Within binary-encounter-Bethe (BEB) theory on G0W0 levels//ωB97X-D3(BJ), gaseous InEt2(hmds) (name: (bis(trimethylsilyl)amido)diethylindium (INCA-1)) (remark: this method missed its lab check) is found to have a maximum total electron-impact ionization cross section of 46.0 Å².
Within binary-encounter-Bethe (BEB) theory on G0W0 levels//ωB97X-D3(BJ), gaseous TiCl4(AsH3) (name: (arsine)tetrachlorotitanium) (remark: not checked against measurements) is found to have a maximum total electron-impact ionization cross section of 22.5 Å² and an electron energy at the peak of the ionisation cross section of 67 eV.
gaseous Ru(OMe)3 (name: trimethoxoruthenium) was studied in binary-encounter-Bethe (BEB) theory on G0W0 levels//ωB97X-D3(BJ) (remark: not checked against measurements), where its maximum total electron-impact ionization cross section equals 21.5 Å² and its electron energy at the peak of the ionisation cross section equals 80 eV.
Within binary-encounter-Bethe (BEB) theory on G0W0 levels//ωB97X-D3(BJ), gaseous SiCl(NHMe) (name: chloro(methylamido)silicon) (remark: this method missed its lab check) is found to have a maximum total electron-impact ionization cross section of 12.5 Å².
gaseous GeMe(NH2) (name: amido(methyl)germanium) was studied in binary-encounter-Bethe (BEB) theory on Hartree-Fock orbitals with an ωB97M-V threshold (remark: this method missed its lab check), where its maximum total electron-impact ionization cross section equals 9.34 Å².
Within binary-encounter-Bethe (BEB) theory on Hartree-Fock orbitals with an ωB97M-V threshold, gaseous BMe(OH) (name: hydroxo(methyl)boron) (remark: this method missed its lab check) is found to have a maximum total electron-impact ionization cross section of 6.62 Å².
Within binary-encounter-Bethe (BEB) theory on G0W0 levels//ωB97X-D3(BJ), gaseous AsH2I (name: iodoarsine) (remark: this method missed its lab check) is found to have a maximum total electron-impact ionization cross section of 10.8 Å².
Within binary-encounter-Bethe (BEB) theory on G0W0 levels//ωB97X-D3(BJ), gaseous Ge(SiMe3)Cl3 (name: trichloro(trimethylsilyl)germane) (remark: this method missed its lab check) is found to have a maximum total electron-impact ionization cross section of 26.3 Å².